First-principles data

Crystal & Space group & Case & Theory & Remark & Result \\
\hline
cubic Co21B6Ge2 & Fm-3m & - & PBEsol+DMFT & - & maximum PM-phase persistent d-shell moment 0.480 μB; largest instantaneous d-shell magnetic moment 1.561 μB \\
trigonal Pt-Ni compound PtNi5 (10-10) & P-3m1 & 4.4 Å thick & PBEsol+DMFT & - & maximum PM-phase persistent d-shell moment 0.811 μB; largest instantaneous d-shell magnetic moment 1.055 μB; quasiparticle mass enhancement factor m*/mb 3.896 \\
monoclinic aluminum niobium oxide (AlNbO4) & P2/c & neutral O vacancy defect (next to 2 Al and 1 Nb), 48 atoms per supercell & PBEsol+DMFT & - & maximum PM-phase persistent d-shell moment 0.045 μB; largest instantaneous d-shell magnetic moment 1.384 μB \\
monoclinic niobium titanium telluride (NbTi2Te6) & C2/m & - & PBEsol+DMFT & - & maximum PM-phase persistent d-shell moment 0.258 μB; largest instantaneous d-shell magnetic moment 1.770 μB; quasiparticle mass enhancement factor m*/mb 1.169 \\
orthorhombic manganese aluminum germanide (MnAl2Ge) & Cmcm & (001) facet, 3.9 Å thick & PBEsol+DMFT & - & maximum PM-phase persistent d-shell moment 0.999 μB; largest instantaneous d-shell magnetic moment 2.183 μB; quasiparticle mass enhancement factor m*/mb 2.213 \\
Ni & - & substitutional Ta impurity, 1 in every 27 substituted & PBEsol+DMFT & - & maximum PM-phase persistent d-shell moment 0.300 μB; largest instantaneous d-shell magnetic moment 1.040 μB \\
MnTa2S4Se2 & P3m1 & - & PBEsol+DMFT & not the ground state & maximum PM-phase persistent d-shell moment 2.700 μB; largest instantaneous d-shell magnetic moment 3.061 μB \\
Ta2Pd & P4/nmm & (001) surface, 9.3 Å film & PBEsol+DMFT & - & maximum PM-phase persistent d-shell moment 0.016 μB; largest instantaneous d-shell magnetic moment 0.796 μB; quasiparticle mass enhancement factor m*/mb 1.006 \\